Calculated properties

crystal  symmetry  case  method  remark  result
MgEr2  I4/mmm  -  PBEsol+U  -  density of states N(E) averaged over approximately E_F ± 0.2 eV 0.816 states/eV per atom; Fermi-surface average of v_F 3.681 10⁵ m/s; spin polarisation near the Fermi level 2.66 %; maximum site-projected spin moment 2.039 μ_B
YbPdPb  P-62m  (10-10) surface, 6.8 Å film  HSE06  doubtful  density of states N(E) averaged over approximately E_F ± 0.2 eV 0.492 states/eV per atom